Computed values

According to PET-OMat-S (machine-learned potential), Ti₂NbSn (#225) has an E_f of -0.3 eV per atom.
According to vdW-DF3-opt1, In₂BiSbS₂ (#8) has an E_f of -0.4 eV per atom.